crystal  space group  theory  remark  result  experiment
Ca2OsIr (110) surface  No. 225  r2SCAN+rVV10  -  work function 2.46 eV  -
BaY2NiO5  Immm  r2SCAN+U  -  D_calc 6.11 g/cc; formation energy with respect to competing phases 0 meV atom⁻¹  -
CH3-functionalized Si(111) surface strained by −2.5%  -  Ours   (LDA)  -  E_graft 0.268 eV per site; ionization energy 3.59 eV; electron affinity (EA) 3.40 eV  -
ThSiSe  No. 139  r2SCAN+rVV10  -  ΔE_f -1.37 eV atom⁻¹  -
tetragonal CsN3 (100) surface  No. 140  r2SCAN+rVV10  -  specific surface energy 0.25 J m⁻²  -
LiBaPt  No. 129  r2SCAN+rVV10  -  V/N 24.1 Å3/atom  -
In(OH)3  Cc  r²SCAN  -  ΔE_f -1.35 eV atom⁻¹  In(OH)3 (Im-3): formation enthalpy -895 kJ/mol (298 K)
BaRu2Ge2  No. 139  GGA-PBE  -  net magnetic moment μ 0.00 μB per atom  -
Sn2Nb3S6  P-62m  r²SCAN  -  ΔE_f -1.07 eV atom⁻¹  -
Sc2CO (001) surface  No. 141  r²SCAN  -  work function 3.22 eV  -
1.15 µm layer of doped (1 × 10¹⁵/cm³) AlGaP2  -  GGA-PBEsol  -  ΔE_f relative to the binaries 4.2 meV atom⁻¹  -
Mg2RuH6  No. 225  r2SCAN+rVV10  -  V/N 7.9 Å3/atom  -
CsAs4O6F  No. 12  HSE06+D3  -  computed electronic band gap 4.46 eV  -
CdAl2PoTe3  No. 1  HSE06+D3  -  net magnetic moment μ 0.00 μB per atom  -
Li3TaTe4  No. 215  HSE  -  computed smallest valence-to-conduction band separation at the same k-point 2.75 eV  -
CaLaGe3  No. 63  r²SCAN  -  net magnetic moment μ 0.00 μB per atom  -
RhPdGe2  No. 14  r²SCAN  -  D_calc 9.44 g/cc; formation energy with respect to competing phases -2 meV atom⁻¹; cohesive energy 4.83 eV atom⁻¹; DOS at the Fermi level 0.23 per eV per atom  -
SiHF2(NR₂) with R = C(C)(C)C at 200 °C  -  Ours   (PBE-D3)  -  transition-structure energy on the oxide substrate 0.05 eV; oxide-surface reaction energy -0.98 eV  -
RaNiSi  No. 62  r²SCAN  -  D_calc 6.39 g/cc; formation energy with respect to competing phases 56 meV atom⁻¹; cohesive energy 3.97 eV atom⁻¹; DOS at the Fermi level 0.38 per eV per atom  -
LaThN2  No. 166  r²SCAN  -  V/N 17.9 Å3/atom  -
KAcRh4As4  C2/m  r2SCAN+rVV10  -  ΔE_f -0.81 eV atom⁻¹  -
NpAsS  No. 11  r²SCAN  the magnetic order is undecided  maximum local magnetic moment 3.63 μB; saturation magnetization 0.70 T; magnitude of the spin polarization at the Fermi level 53 %; E(lowest non-FM order) − E(FM) 3 meV per magnetic atom  -
nitratine (NaNO3)  R-3c  HSE  -  computed smallest valence-to-conduction band separation at the same k-point 5.46 eV  -
TlBrCl  No. 80  HSE  -  computed smallest valence-to-conduction band separation at the same k-point 2.76 eV  -